DFT results

[optB88-vdW on rev-vdW-DF2 geometries] bare ZrN(100), ordered monolayer of the carboxylic acid C19H38O2 (R-COOH → RCOO* + ½ H2, R = octadecyl), 4.77 molecules per nm², 1 per cell (remark: not checked against measurements): reaction energy per molecule relative to the uncoated surface and gas-phase molecules (negative = favorable) = -5.13 eV
[r2SCAN+rVV10] OH-covered bixbyite In₂O₃(111), bridging OH site density 3.4 per nm², reaction O-SnCl3* + H2O → O-SnCl2(OH)* + HCl (co-reactant's ligand exchange; following O-H* + SnCl4 → O-SnCl3* + HCl; the grafted Sn is bonded to one O and one OH of the surface), periodic surface cell, 1.78 nm² (remark: not checked against measurements): ΔE_ads before reaction (negative if bound) = -1.11 eV, energy of reaction between isolated reactants and isolated products = 0.53 eV, product-complex energy relative to the separated reactants (products adsorbed, not yet desorbed) = 0.03 eV, energy required to desorb the gaseous product = 0.50 eV
[rev-vdW-DF2] elementary step cyclo[CH₂CH₂CHCHCH₂CHCHCH]* → cyclo[CH₂CHCHCH₂CHCHCHCH]* + H* on the Al/Cu-terminated θ-CuAl₂(101) surface: C-H bond length in the transition state (breaking bond) = 1.75 angstrom, magnitude of the imaginary frequency at the transition state in the rigid-slab approximation = 710 cm^-1, net Bader charge of the adsorbate at the transition state = -0.82 e, E_ZPE(TS) − E_ZPE(IS) = -0.20 eV
[PBEsol on HSE06 geometries] gallium(III) arsenide, Si_Ga-Va_Ga, charge -1, spin 1/2, about C1 symmetry, nucleus: As with 4 Ga at 2.45 to 2.48 Å, 4.08 Å from the atom with the most spin (remark: the sign means little, as η is near 1): arsenic-75 quadrupolar coupling constant CQ = 5.84 MHz